formula	case	theory	remark	mean bond length ⟨r⟩ of the stretching bonds [angstrom]	k∥ (Cartesian, interatomic, along the bond) [eV/Å²]
hydroxylated α-cristobalite SiO2(101) (single silanols, 4.9 OH/nm²)	band of the antisymmetric C-H stretch of CH2 bonded to C and O (the lower in wavenumber of 2 such; one mode per cell) at the reacting site after the step O-HfCl3* + glycol → O-HfCl2(OCH2CH2OH)* + HCl (earlier: HfCl4 binds at O-H and loses Cl as HCl), 1.6 nm² surface cell	r2SCAN+rVV10	the product may have lower forms	1.096	29.2